Computed values

[r²SCAN + one-dimensional multiphonon theory with HSE06 coupling] wurtzite GaN (space group P63mc), Pt on Ga's site, net spin 2 μB at charge -1 and 1 μB at charge -2 (remark: the carrier changes its orbital on the way; one charge would lose its carrier to a band; such values missed their lab check badly, and real capture can be far faster): direct multiphonon capture cross-section at 300 K (electron capture at charge -1) = 5.2e-22 cm²
[r²SCAN + one-dimensional multiphonon theory with HSE06 coupling] beta-Si3N4 (space group P63/m), interstitial C, net spin 1 μB at charge +1 and 2 μB at charge 0, in a metastable form at charge 0 (remark: from an extrapolated curve; near or past the s-wave limit, so it only shows fast capture; such values missed their lab check badly, and real capture can be far faster): direct multiphonon capture cross-section at 300 K (electron capture at charge +1) = 6.9e-13 cm²
[HISS + one-dimensional multiphonon theory with HSE06 coupling] InGaZnO4 (IGZO) (space group P2/m, no. 10), Va_O–Va_O, cation-ordered structure, O site coordinated by 3 In + 1 Zn (mean distance 2.12 Å) and O site coordinated by 3 In + 1 Zn (mean distance 2.12 Å), total magnetic moment 1 μB for q = +1 and 0 μB for q = 0, metastable configuration at q = 0 (remark: one charge is never the lowest (negative U); other routes probably dominate; such values missed their lab check badly, and real capture can be far faster): direct multiphonon capture cross-section at 300 K (electron capture at charge +1) = 1.3e-17 cm²
[DD-r²SCAN + one-dimensional multiphonon theory with HSE06 coupling] baddeleyite-type hafnium oxide, point defect Al_Hf, total magnetic moment 2 μB for q = +1 and 1 μB for q = 0 (remark: the same atoms are lower as another defect; the host also self-traps holes; from an extrapolated curve; near or past the s-wave limit, so it only shows fast capture; such values missed their lab check badly, and real capture can be far faster): direct multiphonon capture cross-section at 300 K (hole capture at charge 0) = 1.5e-14 cm²
[HISS + one-dimensional multiphonon theory with HSE06 coupling] 4H-silicon carbide, F_C–Va_Si, Si at the h site, C at the k site, total moment 1 μB for q = -2 and 0 μB for q = -3, metastable geometry for q = -3 (remark: such values missed their lab check badly, and real capture can be far faster): direct multiphonon capture cross-section at 300 K (electron capture at charge -2) = 1.4e-20 cm²